| Compound | Symmetry | Theory | Result |
|---|---|---|---|
| half-Heusler LiMgBi | - | r2SCAN+rVV10 | volumetric mass density 5.21 g/cm3; energy relative to competing phases 179 meV per atom; E_coh 2.34 eV/atom |
| LuCuGa3 | I-4m2 | r2SCAN meta-GGA | E_f -0.4 eV/atom |
| orthorhombic LiBaSb | Pnma, #62 | HSE06 hybrid DFT | theoretical bandgap energy 1.0 eV |
| cubic MgSc2O4 | Fd-3m, #227 | r2SCAN meta-GGA | volumetric mass density 3.54 g/cm3; E_coh 6.58 eV/atom |